First-principles data

Task: estimate the r²SCAN result for Al-segregated Ru(0001)/TaN(0001) coincidence interface, with TaN in the WC prototype and Ta-terminated (most favorable segregation site, 1 solute per 1.01 nm², supercell with 16:13 surface cells, rotation angle 13.9°, in-plane strains in TaN of 2.2% and 2.2%) (remark: an idealized interface, with no sites tried inside the TaN).
Answer: shortest Al-Ru distance from the solute 2.63 Å, Bader charge of the Al solute 2.02 e and Voronoi volume of the Al solute 13.9 Å³

Task: estimate the r²SCAN result for the Al-doped (20-21)[1-210] symmetric tilt GB in hcp Ru (lowest-energy site, one solute atom per 0.72 nm²).
Answer: shortest Al-Ru distance from the solute 2.69 Å, Bader charge of the Al solute 1.86 e and Voronoi volume of the Al solute 15.0 Å³